{"compound": "Yb2In", "space_group": "Pnma", "method": "DFT-r2SCAN", "Yb 5d electron count per atom (filled states)": 1.6, "EF-referenced center of mass of the occupied Yb 5d partial DOS [eV]": -2.02, "Yb 4f electron count per atom (filled states)": 13.8, "EF-referenced center of mass of the occupied Yb 4f partial DOS [eV]": -0.33, "In 5s electron count per atom (filled states)": 1.0, "EF-referenced center of mass of the occupied In 5s partial DOS [eV]": -5.55}
{"compound": "Sc6AuIn5", "space_group": "Cmmm", "method": "DFT-r2SCAN", "Sc 3d electron count per atom (filled states)": 1.9, "EF-referenced center of mass of the occupied Sc 3d partial DOS [eV]": -1.50, "Au 5d electron count per atom (filled states)": 9.6, "EF-referenced center of mass of the occupied Au 5d partial DOS [eV]": -4.84, "In 5s electron count per atom (filled states)": 1.2, "EF-referenced center of mass of the occupied In 5s partial DOS [eV]": -5.92}
{"compound": "ZrNb2", "space_group": "I4/mmm", "method": "DFT-r2SCAN", "Zr 4d electron count per atom (filled states)": 3.0, "EF-referenced center of mass of the occupied Zr 4d partial DOS [eV]": -1.48, "Nb 4d electron count per atom (filled states)": 4.3, "EF-referenced center of mass of the occupied Nb 4d partial DOS [eV]": -1.55}
{"compound": "Cu2MnSiTe4", "space_group": "I-42m", "method": "r²SCAN+rVV10", "Cu 3d electron count per atom (filled states)": 9.8, "mean energy of the filled copper 3d states measured from the valence band edge [eV]": -2.29, "Mn 3d electron count per atom (filled states)": 5.4, "mean energy of the filled manganese 3d states measured from the valence band edge [eV]": -3.62, "Si 3p electron count per atom (filled states)": 2.5, "Te 5s electron count per atom (filled states)": 1.8}
{"compound": "La2Ir4PdGe3", "space_group": "P-4m2", "method": "DFT-r2SCAN", "La 5d electron count per atom (filled states)": 2.1, "EF-referenced center of mass of the occupied La 5d partial DOS [eV]": -2.94, "La 4f electron count per atom (filled states)": 0.2, "EF-referenced center of mass of the occupied La 4f partial DOS [eV]": -2.03, "Ir 5d electron count per atom (filled states)": 8.1, "EF-referenced center of mass of the occupied Ir 5d partial DOS [eV]": -2.87}
{"compound": "Sr2Zn3AlGe4", "space_group": "P-4m2", "method": "DFT-r2SCAN", "Zn 3d electron count per atom (filled states)": 10, "EF-referenced center of mass of the occupied Zn 3d partial DOS [eV]": -7.92, "Al 3p electron count per atom (filled states)": 2.1, "EF-referenced center of mass of the occupied Al 3p partial DOS [eV]": -4.93, "Ge 4s electron count per atom (filled states)": 1.6, "EF-referenced center of mass of the occupied Ge 4s partial DOS [eV]": -8.75}
{"compound": "Co2ZrSn", "space_group": "P63/mmc", "method": "DFT-r2SCAN", "Sn 5p electron count per atom (filled states)": 3.1, "EF-referenced center of mass of the occupied Sn 5p partial DOS [eV]": -3.42}
{"compound": "Cu2HgO", "space_group": "I41/amd", "method": "DFT-r2SCAN", "Cu 3d electron count per atom (filled states)": 9.6, "mean energy of the filled copper 3d states measured from the valence band edge [eV]": -2.11, "Hg 5d electron count per atom (filled states)": 10, "mean energy of the filled mercury 5d states measured from the valence band edge [eV]": -6.35, "O 2p electron count per atom (filled states)": 5.2, "mean energy of the filled oxygen 2p states measured from the valence band edge [eV]": -5.93}
{"compound": "CaLa2MgCo", "space_group": "P4/mmm", "method": "DFT-r2SCAN", "La 5d electron count per atom (filled states)": 2.6, "EF-referenced center of mass of the occupied La 5d partial DOS [eV]": -1.58, "La 4f electron count per atom (filled states)": 0.2, "EF-referenced center of mass of the occupied La 4f partial DOS [eV]": -1.26, "Co 3d electron count per atom (filled states)": 8.0, "EF-referenced center of mass of the occupied Co 3d partial DOS [eV]": -1.78}
{"compound": "Y6GaP2Se3", "space_group": "C2/m", "method": "DFT-r2SCAN", "Y 4d electron count per atom (filled states)": 2.0, "Ga 4s electron count per atom (filled states)": 1.2, "EF-referenced center of mass of the occupied Ga 4s partial DOS [eV]": -6.07, "Ga 4p electron count per atom (filled states)": 2.5, "EF-referenced center of mass of the occupied Ga 4p partial DOS [eV]": -1.16, "P 3p electron count per atom (filled states)": 4.0}
{"compound": "ScIr5Ga4", "space_group": "P4/mmm", "method": "DFT-r2SCAN", "Sc 3d electron count per atom (filled states)": 1.8, "EF-referenced center of mass of the occupied Sc 3d partial DOS [eV]": -2.35, "Ir 5d electron count per atom (filled states)": 8.1, "EF-referenced center of mass of the occupied Ir 5d partial DOS [eV]": -3.13, "Ga 4s electron count per atom (filled states)": 1.0, "EF-referenced center of mass of the occupied Ga 4s partial DOS [eV]": -8.37}
{"compound": "Y2ZnGa3", "space_group": "P3m1", "method": "DFT-r2SCAN", "Ga 4p electron count per atom (filled states)": 2.5, "EF-referenced center of mass of the occupied Ga 4p partial DOS [eV]": -2.80}
{"compound": "Sr2CoScAsO3", "space_group": "P4/nmm", "method": "DFT-r2SCAN", "As 4p electron count per atom (filled states)": 4.0, "EF-referenced center of mass of the occupied As 4p partial DOS [eV]": -3.90, "O 2p electron count per atom (filled states)": 5.2, "EF-referenced center of mass of the occupied O 2p partial DOS [eV]": -4.08}
{"compound": "LaRhSn5", "space_group": "P4/mmm", "method": "DFT-r2SCAN", "La 5d electron count per atom (filled states)": 2.3, "EF-referenced center of mass of the occupied La 5d partial DOS [eV]": -3.46, "La 4f electron count per atom (filled states)": 0.3, "EF-referenced center of mass of the occupied La 4f partial DOS [eV]": -1.40, "Rh 4d electron count per atom (filled states)": 8.5, "EF-referenced center of mass of the occupied Rh 4d partial DOS [eV]": -3.01}
{"compound": "K2LiRh3F12", "space_group": "R-3m", "method": "DFT-r2SCAN", "K 3p electron count per atom (filled states)": 6.0, "mean energy of the filled potassium 3p states measured from the valence band edge [eV]": -12.45, "Rh 4d electron count per atom (filled states)": 7.1, "mean energy of the filled rhodium 4d states measured from the valence band edge [eV]": -2.05, "F 2p electron count per atom (filled states)": 5.6, "mean energy of the filled fluorine 2p states measured from the valence band edge [eV]": -4.37}
{"compound": "Ba2RuH6", "space_group": "Fm-3m", "method": "DFT-r2SCAN", "Ba 5p electron count per atom (filled states)": 6.0, "mean energy of the filled barium 5p states measured from the valence band edge [eV]": -12.43, "Ru 4d electron count per atom (filled states)": 7.7, "mean energy of the filled ruthenium 4d states measured from the valence band edge [eV]": -1.00, "H 1s electron count per atom (filled states)": 1.3, "mean energy of the filled hydrogen 1s states measured from the valence band edge [eV]": -2.86}